At the r2SCAN meta-GGA level, NbTaS5 in Pm shows a density of states within about 0.2 eV of the Fermi level of 0.538 states/eV per atom.